{"formula": "amorphous-phase Ga₂O₃", "case": "Ga atom (bonded to 4 O; 3.96 Å from the defect) at an O vacancy (charge +2; the missing O was bonded to 3 Ga; nearest metals Ga at 1.7 Å, Ga at 2.1 Å, Ga at 2.8 Å, Ga at 3.1 Å and Ga at 3.6 Å)", "xc": "LAK on r2SCAN geometries", "remark": "such values missed their lab check; a learned potential made the glass; includes a lasting rearrangement of the glass", "NQCC C_Q for Ga-71 [MHz]": 15.6}
{"formula": "a-Ga-Zn-O (cation ratio Ga:Zn = 5:1)", "case": "Ga atom (bonded to 4 O; 3.74 Å from the defect) at interstitial H (charge +1; as a hydroxyl; nearest metals Ga at 2.4 Å, Ga at 2.5 Å, Ga at 2.9 Å, Ga at 3.1 Å and Zn at 3.3 Å)", "xc": "LAK on r2SCAN geometries", "remark": "such values missed their lab check; a learned potential made the glass; the sign means little, as η is near 1", "NQCC C_Q for Ga-71 [MHz]": -7.5}
{"formula": "amorphous In-Ga-Zn oxide (In:Ga:Zn = 1:4:1)", "case": "Ga atom (bonded to 5 O; 3.38 Å from the defect) at an O vacancy holding two H (charge +2; as one H on metal and a hydroxyl; the missing O was bonded to 1 In, 1 Ga and 2 Zn; nearest metals Zn at 1.9 Å, Zn at 2.0 Å, Ga at 2.2 Å, In at 2.4 Å and Ga at 3.5 Å)", "xc": "r2SCAN meta-GGA", "remark": "such values missed their lab check; a learned potential made the glass; the structure isn't a minimum in HSE06", "NQCC C_Q for Ga-71 [MHz]": -15.3, "asymmetry parameter η of the electric field gradient tensor": 0.18}
{"formula": "a-In-Ga-O (cation ratio In:Ga = 1:5)", "case": "Ga atom (bonded to 4 O; 3.78 Å from the defect) at an O vacancy (charge 0; the missing O was bonded to 1 In and 2 Ga; nearest metals Ga at 1.5 Å, In at 1.8 Å, Ga at 2.3 Å, Ga at 3.2 Å and Ga at 3.4 Å)", "xc": "HSE06 on r2SCAN geometries", "remark": "such values missed their lab check; a learned potential made the glass", "NQCC C_Q for Ga-71 [MHz]": -22.0}
{"formula": "amorphous In-Ga-Zn oxide (In:Ga:Zn = 3:2:1)", "case": "Ga atom (bonded to 4 O; 3.71 Å from the defect) at interstitial H (charge +1; as a hydroxyl; nearest metals Zn at 2.4 Å, In at 2.6 Å, Zn at 2.8 Å, Ga at 3.2 Å and Ga at 3.4 Å)", "xc": "r2SCAN meta-GGA", "remark": "such values missed their lab check; a learned potential made the glass", "NQCC C_Q for Ga-71 [MHz]": 23.4, "asymmetry parameter η of the electric field gradient tensor": 0.81}
{"formula": "amorphous Ga-Zn oxide (Ga:Zn = 1:2)", "case": "Ga atom (bonded to 4 O; 3.62 Å from the defect) at an O vacancy (charge +2; the missing O was bonded to 4 Zn; nearest metals Zn at 1.9 Å, Zn at 2.1 Å, Zn at 2.4 Å, Zn at 3.0 Å and Zn at 3.3 Å)", "xc": "r2SCAN meta-GGA", "remark": "such values missed their lab check; a learned potential made the glass", "NQCC C_Q for Ga-71 [MHz]": 18.7, "asymmetry parameter η of the electric field gradient tensor": 0.57}
{"formula": "amorphous mixed oxide of indium, gallium and zinc in the atomic proportions 2:3:1", "case": "Ga atom (neighbours O at 1.84, 1.89 and 1.90 Å; H at 1.62 Å; nearest metal Ga at 3.01 Å; 1.62 Å from the defect) at an O vacancy holding two H (charge +2; as one H on metal and a hydroxyl; the missing O was bonded to 1 In, 2 Ga and 1 Zn; nearest metals Ga at 1.8 Å, Ga at 2.3 Å, In at 2.4 Å, Zn at 2.8 Å and Ga at 3.4 Å)", "xc": "LAK on r2SCAN geometries", "remark": "such values missed their lab check; a learned potential made the glass; the sign means little, as η is near 1", "NQCC C_Q for Ga-71 [MHz]": 13.1, "asymmetry parameter η of the electric field gradient tensor": 0.88}
{"formula": "a-Ga-Zn-O (cation ratio Ga:Zn = 2:1)", "case": "Ga atom (bonded to 4 O at 1.80 to 1.99 Å), defect-free quenched configuration #8", "xc": "r2SCAN meta-GGA", "remark": "such values missed their lab check; a learned potential made the glass", "NQCC C_Q for Ga-71 [MHz]": 24.0, "asymmetry parameter η of the electric field gradient tensor": 0.79}
{"formula": "amorphous InGaZnO4 (cooled at 3 K/ps)", "case": "Ga atom (bonded to 4 O; 3.22 Å from the defect) at an O vacancy with one H 2.3 Å away (charge -1; as H on metal; the missing O was bonded to 2 In and 1 Ga; the metals nearest to the vacant site are Ga at 1.4 Å, In at 1.8 Å, In at 2.2 Å, Ga at 3.3 Å and Zn at 3.5 Å)", "xc": "LAK on r2SCAN geometries", "remark": "such values missed their lab check; a learned potential made the glass; metals trap two of the electrons, and in HSE06 such forms are almost never as stable as charge +1; the sign means little, as η is near 1", "NQCC C_Q for Ga-71 [MHz]": 15.1}
{"formula": "amorphous In-Ga oxide (In:Ga = 1:1)", "case": "Ga atom (bonded to 5 O; 2.32 Å from the defect) at interstitial H (charge -1; as a hydroxyl; nearest metals Ga at 2.3 Å, Ga at 2.6 Å, In at 2.6 Å, In at 2.9 Å and Ga at 3.1 Å)", "xc": "LAK on r2SCAN geometries", "remark": "such values missed their lab check; a learned potential made the glass; metals trap two of the electrons, and in HSE06 such forms are almost never as stable as charge +1; includes a lasting rearrangement of the glass", "NQCC C_Q for Ga-71 [MHz]": -30.6}
{"formula": "a-In-Ga-O (cation ratio In:Ga = 2:1)", "case": "Ga atom (neighbours O at 1.86, 1.91, 1.91 and 2.00 Å; H at 1.77 Å; nearest metal In at 3.01 Å; 1.77 Å from the defect) at an O vacancy holding two H (charge 0; as two H on metals; the missing O was bonded to 1 In and 2 Ga; nearest metals Ga at 2.0 Å, Ga at 2.1 Å, In at 2.4 Å, In at 2.9 Å and Ga at 3.6 Å)", "xc": "HSE06 on r2SCAN geometries", "remark": "such values missed their lab check; a learned potential made the glass; the sign means little, as η is near 1", "NQCC C_Q for Ga-71 [MHz]": -7.1, "asymmetry parameter η of the electric field gradient tensor": 0.99}
{"formula": "a-Ga-Zn-O (cation ratio Ga:Zn = 1:5)", "case": "Ga atom (neighbours O at 1.81, 1.82 and 1.83 Å; H at 1.65 Å; nearest metal Zn at 2.89 Å; 1.65 Å from the defect) at an O vacancy holding two H (charge 0; as two H on metals; the missing O was bonded to 1 Ga and 3 Zn; nearest metals Ga at 1.8 Å, Zn at 2.0 Å, Zn at 2.7 Å, Zn at 2.8 Å and Zn at 3.1 Å)", "xc": "LAK on r2SCAN geometries", "remark": "such values missed their lab check; a learned potential made the glass", "NQCC C_Q for Ga-71 [MHz]": -8.2, "asymmetry parameter η of the electric field gradient tensor": 0.77}
{"formula": "amorphous mixed oxide of indium, gallium and zinc in the atomic proportions 1:1:2", "case": "Ga atom (bonded to 4 O; 2.92 Å from the defect) at interstitial H (charge +1; as a hydroxyl; nearest metals Ga at 2.5 Å, In at 2.6 Å, In at 2.7 Å, Ga at 2.9 Å and Zn at 3.0 Å)", "xc": "LAK on r2SCAN geometries", "remark": "such values missed their lab check; a learned potential made the glass; the sign means little, as η is near 1", "NQCC C_Q for Ga-71 [MHz]": -11.3}
{"formula": "a-In-Ga-O (cation ratio In:Ga = 3:1)", "case": "Ga atom (bonded to 4 O; 3.09 Å from the defect) at an O vacancy (charge +2; the missing O was bonded to 3 In; nearest metals In at 2.5 Å, In at 2.6 Å, In at 2.9 Å, Ga at 3.1 Å and In at 3.2 Å)", "xc": "HSE06 on r2SCAN geometries", "remark": "such values missed their lab check; a learned potential made the glass; includes a lasting rearrangement of the glass", "NQCC C_Q for Ga-71 [MHz]": 26.2}
{"formula": "amorphous mixed oxide of indium, gallium and zinc in the atomic proportions 1:3:6", "case": "Ga atom (bonded to 4 O; to 5 O without the defect; 3.78 Å from the defect) at an O vacancy (charge +2; the missing O was bonded to 3 In and 1 Zn; nearest metals Zn at 2.4 Å, In at 2.4 Å, In at 2.5 Å, In at 2.7 Å and In at 2.9 Å)", "xc": "LAK on r2SCAN geometries", "remark": "such values missed their lab check; a learned potential made the glass; includes a lasting rearrangement of the glass", "NQCC C_Q for Ga-71 [MHz]": 20.6}
{"formula": "amorphous In-Ga oxide (In:Ga = 1:2)", "case": "Ga atom (bonded to 4 O; 3.23 Å from the defect) at interstitial H (charge +1; as a hydroxyl; nearest metals Ga at 2.4 Å, Ga at 2.5 Å, In at 3.0 Å, Ga at 3.2 Å and Ga at 3.3 Å)", "xc": "r2SCAN meta-GGA", "remark": "such values missed their lab check; a learned potential made the glass; includes a lasting rearrangement of the glass", "NQCC C_Q for Ga-71 [MHz]": 17.1, "asymmetry parameter η of the electric field gradient tensor": 0.59}